{"compound": "surface reaction Ru(CH2CHCHCH2)_ads → Ru(CH2CHCHCH)_ads + H_ads on single-crystal Ru(0001)", "method": "harmonic transition-state theory on RPBE//rev-vdW-DF2", "log10 k_fwd (s⁻¹) at 200 °C": 8.9, "log10 k_fwd (s⁻¹) at 300 °C": 9.6, "log10 k_fwd (s⁻¹) at 400 °C": 10.1, "log10 of the reverse rate constant in s⁻¹ at 300 °C, per site at unit coverages": 7.6}
{"compound": "surface reaction CH3CCH_ads → CH3CC_ads + H_ads on single-crystal Mo(110)", "method": "harmonic transition-state theory on r2SCAN+rVV10//rev-vdW-DF2", "remark": "the same calculation in rev-vdW-DF2 missed its lab check on barriers", "log10 k_fwd (s⁻¹) at 200 °C": 2.9, "log10 k_fwd (s⁻¹) at 300 °C": 4.8, "log10 k_fwd (s⁻¹) at 400 °C": 6.1, "log10 of the reverse rate constant in s⁻¹ at 300 °C, per site at unit coverages": 3.0, "log10 of the reaction probability per incident gas molecule at 300 °C": 0.0}